Calculated properties

1. a-InGaZnO4 obtained at a quenching rate of 3 K ps⁻¹, Ga atom (bonded to 4 O; 3.84 Å from the defect) at an O vacancy (charge 0; the missing O was bonded to 1 In, 1 Ga and 2 Zn; nearest metals Zn at 1.7 Å, Ga at 1.8 Å, Zn at 2.3 Å, In at 2.4 Å and Zn at 2.9 Å): LAK on r²SCAN geometries (remark: such values missed their lab check; a learned potential made the glass) C_Q(⁷¹Ga) -10.6 MHz